First-principles data

According to r²SCAN+rVV10, ordered CdTe₀.₇₅S₀.₂₅ (Pmn2₁) (at 300 K) has a cubic forces at classical thermal displacements percent of harmonic of 24, a four phonon percent of heat carrying phonons scattering of 26 and a tunnelling percent of conductivity of 4.